DFT results

compound, symmetry, system, functional, remark, result
VMnRuCo(110) surface, F-43m, 8.2-Å-thick slab, LDA, doubtful: it includes the strain energy of another functional's geometry, surface energy σ 3.0 J/m²
ordered MoS1.5Te0.5, -, two-dimensional structure, r2SCAN+rVV10, doubtful, electron affinity χ 4.8 eV
Sb4S2SeTe3, Cm, "sheet, 1 layer", HISS+SOC, -, calculated minimum direct band gap 1.237 eV
MgY6Ru5, C2/m, "Ag-on-Ru substitution (Ag_Ru) (site 3 of 3), sublattice concentration 1/10", r²SCAN, -, ΔE_sub -0.3 eV
Y3Rh2Zn3, P-62m, -, r²SCAN, -, cell parameter a 6.962 Å; lattice parameter c 3.879 Å; theoretical density 6.820 g cm⁻³; average nearest-neighbor distance 2.788 Å; mean interatomic distance between zinc and its 10 nearest neighbouring atoms 2.993 Å
Mg3ZrCu4, R-3m, -, GGA-PBEsol, without LO-TO splitting, top zone-centre optical mode 277 cm⁻¹
Rh3CuAl4, Pmmm, "neutral Al vacancy (next to 4 Cu and 4 Rh), 32-atom cell", HSE, -, electronic DOS in a window of about ±0.4 eV centered on the Fermi energy 0.309 states/eV per atom
ordered Ge0.4Si0.6, Cm, "neutral Ge-site vacancy (V_Ge) (site 4 of 4), calculated in a cell of 30 atoms", r²SCAN, -, calculated electronic gap between occupied and empty levels 0.000 eV
zinc-blende indium monoarsenide, F-43m, "Re-on-In substitution (Re_In), sublattice concentration 1/16", TM, -, ΔE_sub 3.2 eV
TiHf5C5N, P2/m, -, r²SCAN, -, cell parameter a 5.607 Å; lattice parameter b 3.241 Å; lattice parameter c 7.917 Å
Mg5BeS3Te3, Cm, -, GGA-PBEsol, -, volume per atom 25 A^3/atom
Ga6NP3As2, Pm, "neutral P-on-As antisite defect (P_As) (site 2 of 2), calculated in a cell of 24 atoms", SG4, -, calculated electronic gap between occupied and empty levels 0.000 eV
BSe, Fmm2, "sheet, 4 layers", HISS, -, electron affinity χ 2.7 eV
W2Si14GeC15, Cm, -, r²SCAN, -, electronic DOS in a window of about ±0.4 eV centered on the Fermi energy 0.155 states/eV per atom
Pd8In2Bi, Cmmm, -, rev-vdW-DF2, -, electronic DOS in a window of about ±0.4 eV centered on the Fermi energy 0.494 states/eV per atom
BaGaAlTe4, -, "thin (100)-oriented layer, approximately 8 Å thick, indexed in the ordered unit cell, with S on the outermost Te sites", HSEsol, -, ionization energy 5.9 eV
RhSn2, I4/mcm, "(101) surface, 8.5 Å film", LDA, -, work function φ 4.4 eV
calcium titanate-type magnesium aluminium oxide, -, "Ge-on-Mg substitution (Ge_Mg), sublattice concentration 1/6", HSE, -, cell parameter a 2.799 Å; lattice parameter b 9.213 Å; lattice parameter c 9.444 Å; mean distance between the dopant and its 6 nearest neighbours 2.283 Å; ΔV_atom/V_atom 2.491 %
Ti4SnPN2, P-6m2, "Nb substituting for Ti (site 2 of 2), 1 in 16", HSE, -, ΔE_sub 1.0 eV
Sr2MgIr3Sb4, P-4m2, "neutral Sr vacancy, 30-atom cell, from the pure elements", HSE, doubtful: it includes the strain energy of another functional's geometry, defect formation energy 3.9 eV
Cs4Cu2SbBi, Amm2, "neutral Sb-site vacancy (V_Sb), 32 atoms per supercell, pure elements as reference", r²SCAN, -, defect formation energy 3.3 eV
AgInSbS4, Imma, -, HSE, -, volume per atom 23 A^3/atom
AlB2-type tantalum diboride, P6/mmm, "Nb-on-Ta substitution (Nb_Ta), sublattice concentration 1/8", LDA, doubtful: it includes the strain energy of another functional's geometry, ΔE_sub -0.3 eV
FeRu3Co2Ni2, Fmm2, -, PET-OMat-S (machine-learned potential), -, enthalpy of formation 0.1 eV/atom